How well do first-principles methods describe Ag2HgSnS4 (Pmn21)?

### Band gap
| source | value | notes |
|---|---|---|
| expt. | 1.32 eV | wurtzite-stannite |
| HSE | 1.03 eV | calculated |
| r²SCAN | 0.36 eV | calculated |
| G0W0 with spin-orbit coupling | 0.94 eV | calculated |
| B1WC | 0.98 eV | calculated |
| GGA-PBEsol | 0.00 eV | calculated |
| HSE06+D3 | 1.12 eV | calculated |
| SCAN | 0.26 eV | calculated |
| GGA-PBE | 0.00 eV | calculated |
| r²SCAN+rVV10 | 0.35 eV | calculated |
| DFT-LDA | 0.00 eV | calculated |
| MS-PBEl | 0.26 eV | calculated |